## Ir3Fe in P4/mmm, no. 123, biaxial ε_∥ = +3.6%, (110) plane
LDA (VWN) results
net magnetization: 0.00 Bohr magnetons per atom

## HgMn3S3Te in Pmm2, no. 25
GGA-PBEsol results
remark: not the ground state
net magnetization: 1.80 Bohr magnetons per atom

## Cr3Rb3Se2S4 in P1, no. 1
MS-B86bl results
net magnetization: 0.75 Bohr magnetons per atom

## Ni10PtFe in C2/m, no. 12, uniaxial [010] strain of -2.4%
PBEsol+SOC results
net magnetization: 0.77 Bohr magnetons per atom

## NiCoO3 in R-3, no. 148
LDA results
net magnetization: 0.19 Bohr magnetons per atom

## Ni5Pt in P-6m2, no. 187, biaxial ε_∥ = -1.5%, (0001) plane
LDA results
net magnetization: 0.53 Bohr magnetons per atom

## AlVSc2N in P4/mmm, no. 123
GGA-PBEsol results
net magnetization: 0.17 Bohr magnetons per atom

## Ba2LaRuO6 in P-1, at 16 GPa
HSE results
remark: not the ground state
net magnetization: 0.30 Bohr magnetons per atom

## Sc2VMoGa2 in P-4m2
GGA-PBEsol results
remark: doubtful
net magnetization: 0.06 Bohr magnetons per atom

## GaNiLu in P-6m2, no. 187, keeping the LaNiGa lattice
r²SCAN results
net magnetization: 0.00 Bohr magnetons per atom

## FeLiBr4 in I-4, no. 82, keeping the LiFeCl4 lattice
PBEsol+U results
net magnetization: 0.83 Bohr magnetons per atom

## Al4CoMn5Fe2 in I4mm, no. 107
BLYP results
net magnetization: 1.52 Bohr magnetons per atom